r2SCAN+U run on tetragonal TaCrCuO₆ [P4₂nm, No. 102] finished: ab-plane effective electron mass = 0.54 m₀, c-axis electron effective mass = 2.2 m₀